Formula; Symmetry; Theory; Remark; Result; expt.
triclinic Ba8FO47Ta15Tc; P1; DFT-r2SCAN; the magnetic order is undecided; "maximum local magnetic moment 1.63 μ_B; saturation magnetic polarisation Js 0.03 T; energy gain of the FM state over the most stable alternative spin configuration 0.0 meV per magnetic atom"; -
triclinic Fe9O10; P-1; r²SCAN+U; -; "maximum local magnetic moment 3.93 μ_B; saturation magnetic polarisation Js 0.35 T; energy gain of the FM state over the most stable alternative spin configuration -45 meV per magnetic atom"; Fe0.9O (alloy, Fm-3m): saturation magnetisation 0.251 T (298 K, anomalous ferromagnetic-like off-stoichiometric sputtered film, antiferromagnetic in bulk, SQUID magnetometry)
Cs8Mo3O12(AsO4); P21; r²SCAN+U; the magnetic order is undecided; "maximum local magnetic moment 0.44 μ_B; saturation magnetic polarisation Js 0.02 T; energy gain of the FM state over the most stable alternative spin configuration 0.0 meV per magnetic atom"; -
triclinic O40SrTi16V7; P-1; r²SCAN+U; the magnetic order is undecided; "maximum local magnetic moment 2.08 μ_B; saturation magnetic polarisation Js 0.05 T; energy gain of the FM state over the most stable alternative spin configuration -5 meV per magnetic atom"; -
Ni3Cu; Pm-3m; DFT-r2SCAN; -; "maximum local magnetic moment 0.62 μ_B; saturation magnetic polarisation Js 0.47 T; magnitude of the spin polarization at the Fermi level 62 %; energy gain of the FM state over the most stable alternative spin configuration 52 meV per magnetic atom"; -
monoclinic BeO4V2; P21/c; r²SCAN+U; -; "maximum local magnetic moment 1.58 μ_B; saturation magnetic polarisation Js 0.71 T; energy gain of the FM state over the most stable alternative spin configuration 1 meV per magnetic atom"; -
trigonal Cl48CuPu8Rb7; P3; r²SCAN+U; the magnetic order is undecided; "maximum local magnetic moment 3.41 μ_B; saturation magnetic polarisation Js 0.00 T; energy gain of the FM state over the most stable alternative spin configuration 0.0 meV per magnetic atom"; -
tetragonal Co5Fe2Na2Ni3P6; P-4m2; DFT-r2SCAN; -; "maximum local magnetic moment 1.73 μ_B; saturation magnetic polarisation Js 0.00 T; magnitude of the spin polarization at the Fermi level 0.00 %"; -
monoclinic Bi7Cu7NaO8RuSe8; Pm; DFT-r2SCAN; -; "maximum local magnetic moment 2.28 μ_B; saturation magnetic polarisation Js 0.00 T; energy gain of the FM state over the most stable alternative spin configuration -115 meV per magnetic atom"; -
LuTiO3; R-3; DFT-r2SCAN; the magnetic order is undecided; "maximum local magnetic moment 0.66 μ_B; saturation magnetic polarisation Js 0.19 T; energy gain of the FM state over the most stable alternative spin configuration 0.0 meV per magnetic atom"; -
triclinic Ag7Ga7MnO8S8Zn; P1; DFT-r2SCAN; -; "maximum local magnetic moment 4.21 μ_B; saturation magnetic polarisation Js 0.00 T; energy gain of the FM state over the most stable alternative spin configuration -2 meV per magnetic atom"; -
cubic Ga2Ni6O7; Fm-3m; DFT-r2SCAN; the magnetic order is undecided; "maximum local magnetic moment 1.36 μ_B; saturation magnetic polarisation Js 0.00 T; magnitude of the spin polarization at the Fermi level 0.00 %"; -
Co5Pt4; C2/m; DFT-r2SCAN; -; "maximum local magnetic moment 2.15 μ_B; saturation magnetic polarisation Js 1.10 T; magnitude of the spin polarization at the Fermi level 61 %; energy gain of the FM state over the most stable alternative spin configuration 29.4 meV per magnetic atom"; -
FeRh2Zn; P4/mmm; DFT-r2SCAN; -; "maximum local magnetic moment 3.43 μ_B; saturation magnetic polarisation Js 1.01 T; magnitude of the spin polarization at the Fermi level 12 %; energy gain of the FM state over the most stable alternative spin configuration 94 meV per magnetic atom"; -
NiTi7V7O24(PO4); P1; r²SCAN+U; the magnetic order is undecided; "maximum local magnetic moment 1.70 μ_B; saturation magnetic polarisation Js 0.18 T; energy gain of the FM state over the most stable alternative spin configuration -1 meV per magnetic atom"; -
Ba7Cu8HgSi16O48; C2; DFT-HSE06; the magnetic order is undecided; "maximum local magnetic moment 0.74 μ_B; saturation magnetic polarisation Js 0.00 T; energy gain of the FM state over the most stable alternative spin configuration -1.7 meV per magnetic atom"; -
monoclinic Mo2O4Zn; C2/c; DFT-r2SCAN; -; "maximum local magnetic moment 0.76 μ_B; saturation magnetic polarisation Js 0.00 T; energy gain of the FM state over the most stable alternative spin configuration -76 meV per magnetic atom"; -
monoclinic Ba2Sb9Ti9; Cm; r²SCAN+rVV10; -; "maximum local magnetic moment 0.59 μ_B; saturation magnetic polarisation Js 0.00 T; magnitude of the spin polarization at the Fermi level 0.00 %; energy gain of the FM state over the most stable alternative spin configuration -13 meV per magnetic atom"; -
rhombohedral BiGd15O24; R3; DFT-r2SCAN; the magnetic order is undecided; "maximum local magnetic moment 6.87 μ_B; saturation magnetic polarisation Js 0.13 T; energy gain of the FM state over the most stable alternative spin configuration -4 meV per magnetic atom"; -
CuMoO4; P21/m; r²SCAN+rVV10; -; "maximum local magnetic moment 0.66 μ_B; saturation magnetic polarisation Js 0.00 T; energy gain of the FM state over the most stable alternative spin configuration -32 meV per magnetic atom"; -
tetragonal Fe2SiV; P42/mmc; DFT-r2SCAN; -; "maximum local magnetic moment 2.51 μ_B; saturation magnetic polarisation Js 1.06 T; magnitude of the spin polarization at the Fermi level 8 %; energy gain of the FM state over the most stable alternative spin configuration 140 meV per magnetic atom"; -
rhombohedral BiMn3Sn; R-3m; DFT-r2SCAN; -; "maximum local magnetic moment 3.84 μ_B; saturation magnetic polarisation Js 0.00 T; magnitude of the spin polarization at the Fermi level 0.00 %; energy gain of the FM state over the most stable alternative spin configuration -5 meV per magnetic atom"; -
trigonal Al2CoTe4; P-3m1; r²SCAN+rVV10; the magnetic order is undecided; "maximum local magnetic moment 1.23 μ_B; saturation magnetic polarisation Js 0.06 T; magnitude of the spin polarization at the Fermi level 100 %; energy gain of the FM state over the most stable alternative spin configuration 1 meV per magnetic atom"; -
hexagonal CGa2Mn2; P63/mmc; DFT-r2SCAN; the magnetic order is undecided; "maximum local magnetic moment 2.35 μ_B; saturation magnetic polarisation Js 0.85 T; magnitude of the spin polarization at the Fermi level 20 %; energy gain of the FM state over the most stable alternative spin configuration 2 meV per magnetic atom"; -